First-principles data

compound; symmetry; case; method; result
TiFePt2; P4/mmm; -; PBEsol+DMFT; "maximum dynamically screened moment of a d shell in the paramagnetic state 1.821 Bohr magnetons; largest instantaneous d-shell moment m_inst 2.367 Bohr magnetons"
Co₂RuLa; R3m; -; PBEsol+DMFT; "maximum dynamically screened moment of a d shell in the paramagnetic state 0.842 Bohr magnetons; largest instantaneous d-shell moment m_inst 1.650 Bohr magnetons; mass enhancement factor 2.306"
VZr₄CN₄; Cm; tin dopant on a zirconium site (site 4 of 4), 1 in 12; PBEsol+DMFT; "maximum dynamically screened moment of a d shell in the paramagnetic state 0.415 Bohr magnetons; largest instantaneous d-shell moment m_inst 1.856 Bohr magnetons"
triiron aluminide; Immm; -; PBEsol+DMFT; "maximum dynamically screened moment of a d shell in the paramagnetic state 2.200 Bohr magnetons; largest instantaneous d-shell moment m_inst 2.531 Bohr magnetons"
LaMn2Al2C; P4/mmm; -; PBEsol+DMFT; "maximum dynamically screened moment of a d shell in the paramagnetic state 1.105 Bohr magnetons; largest instantaneous d-shell moment m_inst 2.207 Bohr magnetons"
Pd₃CdO₄; Pm3̄n; -; PBEsol+DMFT; "maximum dynamically screened moment of a d shell in the paramagnetic state 0.050 Bohr magnetons; largest instantaneous d-shell moment m_inst 0.913 Bohr magnetons"
Mn3Co2Ge3; P63/mcm; -; PBEsol+DMFT; "maximum dynamically screened moment of a d shell in the paramagnetic state 2.681 Bohr magnetons; largest instantaneous d-shell moment m_inst 3.069 Bohr magnetons"
gallium(II) sulfide; R3̄m; vanadium dopant on a sulfur site, 25% V; PBEsol+DMFT; "maximum dynamically screened moment of a d shell in the paramagnetic state 1.256 Bohr magnetons; largest instantaneous d-shell moment m_inst 2.284 Bohr magnetons"